* Hf2Nb2Ga [I4/mmm]: HISS volume 19.0 Å³ per atom